When Co$_5$Cu$_4$Ge$_2$Sb (space group P3m1, #156) is calculated with PBEsol, the DOS within ~0.4 eV of E$_F$ is 0.863 states/eV per atom, the spin polarization P close to the Fermi level is -39.73 % and the maximum local spin moment is 1.388 μ_B.